First-principles data

We ran optB88-vdW//rev-vdW-DF2 on Al(hfac)I2 adsorbed on Al-terminated θ-CuAl2(001) (hfac: hexafluoroacetylacetonate) (remark: the same calculation in rev-vdW-DF2 missed its lab check; an adsorbate has partly split; some starts fell apart, so it may be short-lived) and found that its adsorption energy (negative if bound) is -3.25 eV and its formation energy (against Al(s), HI(g), H2O(g), CH4(g), HF(g) and H2(g)) is 2.33 eV. We ran rev-vdW-DF2//r2SCAN+rVV10 on PH2(tBu) adsorbed on α-cristobalite SiO2(101) with 4.9 single silanols per nm² (adsorbed as the whole molecule, 0.61 per square nanometre) (remark: the same calculation in r2SCAN+rVV10 missed its lab check) and found that its adsorption energy (negative if bound) is -0.56 eV. When (1,5-cyclooctadiene)(ethylcyclopentadienyl)iridium adsorbed on hydroxylated α-Al2O3(0001), with 15.3 bridging OH per nm² (adsorbed as the whole molecule, 0.73 per square nanometre) is calculated with RPBE-D3//r2SCAN+rVV10 (remark: not checked against measurements), the adsorption energy (negative if bound) is -1.00 eV. We ran RPBE-D3//r2SCAN+rVV10 on benzotriazole adsorbed on diamond(100)-(2×1), with one H on each dimer atom (adsorbed as the whole molecule, 0.99 per square nanometre) (remark: not checked against measurements) and found that its adsorption energy (negative if bound) is -0.52 eV. We ran rev-vdW-DF2 on MoOI2 on the (110) surface of molybdenum (remark: this method missed its lab check; some starts fell apart, so it may be short-lived) and found that its adsorption energy (negative if bound) is -6.25 eV and its formation energy (against Mo(s), HI(g), H2O(g) and H2(g)) is -5.30 eV. When SiCl3OC(CH3)(CHC(CH3)(O)) on the Si-terminated IrSi(011) surface (b < a < c) is calculated with r2SCAN+rVV10//rev-vdW-DF2 (remark: the same calculation in rev-vdW-DF2 missed its lab check; a lower, chelated state may have been missed), the adsorption energy (negative if bound) is -2.53 eV and the formation energy (against CH4(g), H2O(g), SiH4(g), HCl(g) and H2(g)) is 0.50 eV. We ran RPBE-D3//r2SCAN+rVV10 on acetylacetone (enol) adsorbed on fluorinated β-Ga2O3(010), with 2.9 terminal F and 8.7 bridging F per nm² (adsorbed as the whole molecule, 0.73 per square nanometre) (remark: not checked against measurements; the surface is metastable, as it has a lower form) and found that its adsorption energy (negative if bound) is -1.45 eV. We ran HSE06-D3//r2SCAN+rVV10 on SiH3(NMe2) adsorbed on hydroxylated anatase TiO2(001), with 4.7 terminal OH per nm² (adsorbed as the whole molecule, 0.78 per square nanometre) (remark: not checked against measurements; the real surface's reconstruction is left out) and found that its adsorption energy (negative if bound) is -1.09 eV.